Simulation summary

At the PBEsol on HSE06 geometries level, Se_O in m-HfO2 (charge -1, spin 1/2, on the O site with 3 Hf at a mean 2.08 Å, about C1 symmetry, nucleus: Hf with 7 O at 2.05 to 2.24 Å, 3.48 Å from the atom with the most spin) shows a ∫(ρ↑ − ρ↓) dV over the atom's Voronoi cell of 0.017 electrons.
According to PBEsol on HSE06 geometries, Ru_Si in zinc-blende SiC (3C polytype, charge +1, spin 1/2, about D2d symmetry, nucleus: Si with 4 C at 1.88 to 1.89 Å, 6.17 Å from the atom with the most spin, mean of 4 alike) has a ∫(ρ↑ − ρ↓) dV over the atom's Voronoi cell of 0.003 electrons.
At the PBEsol on HSE06 geometries level, Rh_Zr in monoclinic ZrO2 (space group P21/c, monoclinic) (charge +1, spin 1, about C1 symmetry, nucleus: Zr with 7 O at 2.03 to 2.32 Å, 3.45 Å from the atom with the most spin) shows a ∫(ρ↑ − ρ↓) dV over the atom's Voronoi cell of 0.002 electrons.